DFT results

[r2SCAN+rVV10] a-SrTiO3, reaction Sr-O + NH3 → Sr-NH2 + H-O of one molecule with one Sr-O bond, single 2.41 Å bond chosen for a low TS, attacked Sr in SrO_7 coordination, leaving O in OTi_2Sr_1 coordination with angles of 106° and 159° to the bond, in the product (remark: a learned potential made the glass; other bonds change too; the attacked bond doesn't fully break): Bader effective charge of the Sr being attacked = 1.63 e, Bader charge of the leaving oxygen = -1.37 e, AIM charge on the nitrogen atom from the reactant molecule = -1.38 e, q_Bader(transferred H) = 0.63 e